A slab model of the (101) surface of Ta4FeRh (t ≈ 8 Å, outermost Fe atoms replaced with Mn) was studied in PBEsol, where its calculated bandgap equals 0.0 eV.
Within DD-r2SCANH+SOC, Na2Pb2S3 (#12) is found to have a calculated bandgap of 2.0 eV.
AgCuNiSn (#166) was studied in HSE06, where its calculated bandgap equals 0.0 eV.
Within HSE06, a slab model of the (110) surface of ScPt2In (ca. 9 Å thick) is found to have a calculated bandgap of 0.0 eV.